Computed values

[r2SCAN] (0001) twin boundary in WC-type TaN, 16-site bicrystal supercell, smallest width 2.9 Å, 11 Å between boundaries, stretched along the boundary normal at 0 K with lateral dimensions fixed, 520 eV energy cutoff (remark: not checked against measurements; usually a few % past an instability): theoretical strength σth (maximum normal stress in tension) = 83.6 GPa
[r2SCAN] amorphous mixed oxide of indium, gallium and zinc in the atomic proportions 3:1:1, O atom (bonded to 2 In and 1 Ga; 2.52 Å from the defect) at an O vacancy holding two H (charge +2; as one H on metal and a hydroxyl; the missing O was bonded to 4 In; nearest metals In at 2.1 Å, In at 2.5 Å, In at 2.6 Å, In at 3.1 Å and In at 3.7 Å) (remark: not checked against measurements; a learned potential made the glass; without the cell's charged background, about 0.2 eV higher per unit of positive charge; with the core hole its sign may differ): initial-state O 1s core-level shift (CLS) from the mean O binding energy in the defect-free film = 0.03 eV, O 1s binding energy shift without final-state effects, relative to the same atom in the absence of the defect = -0.01 eV
[rev-vdW-DF2] PF adsorbate on NiAl(100), Al-terminated (remark: some starts fell apart, so it may be short-lived): q_Bader(ads) = -1.69 e, ΔΦ_ads at an area of 1.0 nm² per adsorbate = 0.38 eV, top harmonic vibrational frequency of the adsorbed species = 678 cm-1
[rev-vdW-DF2] a-InGaZnO4 with 6.9 surface OH sites per nm², band of the symmetric Sn-C stretch of CH3 bonded to Sn (one mode per cell) at the reacting site after the step O-SnMe3* + H2O → O-SnMe2(OH)* + CH4 (earlier: SnMe4 binds at O-H and loses Me as CH4), 1.2 nm² per periodic cell (remark: one small patch, and a learned potential made the glass; the product may have lower forms): mean internuclear distance r of the bonds taking part in the stretch = 2.144 Å
[rev-vdW-DF2//r²SCAN+rVV10] GaMe3 adsorbed on α-cristobalite SiO2(101) with 4.9 Cl per nm², coverage 0.61 per nm², intact (remark: not checked against measurements; at best metastable, as a reacted form is lower in r2SCAN+rVV10): Ead (negative values indicate attraction to the surface) = -0.31 eV
[HSE06 on r²SCAN+rVV10 geometries] polar orthorhombic (Pca21) HfO2 with Gd on 6.25% of the cation sites and compensating vacancies on 1.56% of the O sites, (111) film at +2% biaxial strain, one quasi-random Hf30Gd2O63 cell, uniform polarization reversal through the tetragonal structure (remark: the tetragonal structure is no minimum here, so the path may pass by others; 4f levels left out): calculated energy band gap (at the transition state) = 5.15 eV
[r²SCAN on HSE06 geometries] 4H-carborundum, Be_Si–Ti_Si center, 4H host, 0 charge state, spin-1 center at hexagonal and quasi-cubic Si sites, symmetry close to Cs (remark: such values missed their lab check; not corrected for spin contamination): DSS = 1978 MHz, magnitude of the zero-field splitting parameter E (spin-spin contribution only) = 351 MHz
[ωB97M-V/C-PCM//B3LYP-D4] aqueous Si-N bond scission in Si(NH2)2F-N(SiH3)2 (a cluster representing silicon nitride) by H3PO4 in the presence of H3O⁺, extra explicit H2O: 3, etchant: 1 mol/L, preassociated, mechanism: associative (remark: this method missed its lab check; probably overstates the barrier, as another protonated group would leave first; ωB97M-V's Si-N barriers are far below those from measured etch rates): largest free energy barrier at 25 °C measured from the reactants or any preceding minimum = 38.9 kJ mol⁻¹, log10 of the reaction rate per bond in 1/s from the Eyring equation at 25 °C with the preassociated etchant complex at 1 M = 6.0
[HSE06] cubic Sc2O3 (Ia-3), Ti migration by the interstitial mechanism, path: the lowest for long-range travel, charge +2 (remark: the supercell may bias an open shell's anisotropy; not checked against measurements): lowest eigenvalue of the saddle-point elastic dipole tensor relative to the orientation-averaged ground state (positive for lattice expansion) = -11.7 eV, ΔP2 (ΔP1 ≤ ΔP2 ≤ ΔP3), principal values of the saddle-point elastic dipole minus the orientation-averaged ground-state dipole, positive = expansive = 2.9 eV, maximum eigenvalue of the elastic dipole difference P_saddle − ⟨Pgs⟩, with ⟨ ⟩ the average over orientations (positive = expansive) = 17.8 eV
[rev-vdW-DF2] adsorbed Al(CH3)2Cl on RhAl(110) (mixed Al/Rh termination, Al precoverage 15.8 nm⁻²), slab cell with a surface area of 1.01 nm²: q_Bader(ads) = -0.37 e, ΔWF on adsorption = 0.30 eV, top harmonic vibrational frequency of the adsorbed species = 2998 cm-1
[HSE06 on r²SCAN geometries] amorphous Ga-Zn oxide (Ga:Zn = 1:5), O atom (bonded to 4 Zn; 3.57 Å from the defect) at interstitial H (charge -1; as H on metal; nearest metals Zn at 1.6 Å, Zn at 1.8 Å, Zn at 3.0 Å, Zn at 3.0 Å and Zn at 3.2 Å) (remark: such values missed their lab check; a learned potential made the glass; usually not the lowest form at this charge): ¹⁷O C_Q = 2.63 MHz
[r2SCAN] Br-doped ZnO (P63mc, 1.39% of O sites substituted, 5.9×10²⁰ cm⁻³), periodically doped with neutral impurities, r2SCAN cell parameters from before doping, excluding SOC (remark: the same calculation in HSE06 missed its lab check): Fermi level relative to the valence band maximum = 2.107 eV, doping-induced increase in optical bandgap = 0.962 eV, electron Drude effective mass = 0.395 mₑ, bare plasma energy = 1.43 eV